## SrCa2LaNi8 (R3m)
TM results
density of states within about 0.4 eV of the Fermi energy: 0.795 states/eV per atom

## tetragonal RuPt14Pd (P4/mmm), neutral vacancy on the Pt sublattice (site 2 of 5), cell size N_atoms = 32
r2SCAN meta-GGA results
density of states within about 0.4 eV of the Fermi energy: 1.432 states/eV per atom